Calculated properties

We ran r2SCAN+U+rVV10 on the (-111) LaNi4Sb3O12 surface (#1) and found that its surface energy is 1.24 J/m2.